{"formula": "Co_1 on clean GaAs(110)", "xc": "rev-vdW-DF2", "remark": "the same calculation in r2SCAN+rVV10 missed its lab check on barriers; the adatom is metastable, as it's lower once it enters or rearranges the surface; it may sink or react before it hops; it lies within the top layers, so is no ordinary adatom; the saddle lies beneath the surface", "surface migration energy by the hopping mechanism, second easiest direction [eV]": 0.669}